Nb₂Co₂In (100) [P4/mbm], 14.0 Å thin film by HSE06 -> N(E) within ~0.2 eV of E_F 0.536 states/eV per atom
KIBr2 [R-3m], Te substituting for Br, 1 in 14 by PBEsol+D3(BJ) (remark: doubtful: it includes the strain energy of another functional's geometry) -> substitutional energy 1.38 eV